{"formula": "pair of neutral N and Zn atoms in vacuum", "case": "lowest-energy state found, ratio of the interatomic potential to the unscreened nuclear repulsion", "xc": "scalar-relativistic r2SCAN", "remark": "not checked against measurements", "Coulomb screening function at an internuclear distance of 1.5 Å": 0.000719, "Coulomb screening function at an internuclear distance of 1.6 Å": 0.000342, "Coulomb screening function at an internuclear distance of 1.8 Å": -0.000180, "Coulomb screening function at an internuclear distance of 2 Å": -0.000319}
{"formula": "amorphous InGaZnO_x (In/Ga/Zn molar ratio 1/2/1)", "case": "Ga atom (neighbours O at 1.80, 1.86 and 1.92 Å; nearest metal Ga at 2.78 Å; 2.54 Å from the defect) with the most spin in its sphere at an O vacancy holding one H (charge 0; as H on metal; the missing O was bonded to 1 In, 1 Ga and 1 Zn; nearest metals In at 2.0 Å, Zn at 2.1 Å, Ga at 2.5 Å, Ga at 3.2 Å and Zn at 3.5 Å)", "xc": "r2SCAN", "remark": "not checked against measurements; a learned potential made the glass; this method's Ga and In couplings were 30 to 70% too small in two measured radicals; the isotropic part lacks core polarization; this form is never the stable one in HSE06", "⁶⁹Ga Fermi-contact hyperfine constant [MHz]": 1330, "smallest-magnitude principal value of the ⁶⁹Ga hyperfine tensor [MHz]": 1258, "principal value of A(⁶⁹Ga) with the second-largest magnitude [MHz]": 1266, "largest-magnitude principal value of the ⁶⁹Ga hyperfine tensor [MHz]": 1466}
{"formula": "bare Rh(111)", "case": "N atom (in C4H13NSi2; bonded to H and 2 Si, and to Rh of the surface) of reacted SiMe3(NHSiMe3) (split into C4H13NSi2 (on Rh) and 2 × CH3 (on Rh)), coverage 1.01 per nm²", "xc": "PBEsol ΔSCF on r2SCAN+rVV10 geometries", "remark": "its lab check passed, but had no case like this; other products may be lower", "N 1s binding energy (referenced to the Fermi level, calibrated to one measured line) [eV]": 398.14}
{"formula": "gas-phase reaction BiPh3 + NH3 → BiPh2(NH2) + C6H6", "xc": "r2SCAN-D4//PBE0-D3(BJ)", "remark": "not checked against measurements; the barrier from the reactants' complex may be much higher", "one-step activation enthalpy at 298 K relative to the separated reactants [kJ mol⁻¹]": 142.2}